Crystal  Symmetry  System  Theory  Result
Nb4B2SnP  P-6m2, no. 187  -  DFT (PBEsol)  energy of formation -0.71 eV per atom
LiVF6  C2/m, no. 12  +1.2% uniaxial strain along [001]  DFT (r2SCAN)  calculated smallest direct gap 3.431 eV
ordered CdS0.75Se0.25  Cm, no. 8  -  DFT (r2SCAN)  volume 26.2 Å³ per atom
Nb2CN  Pmma, no. 51  -  PET-OMat-S (machine-learned potential)  volume 11.1 Å³ per atom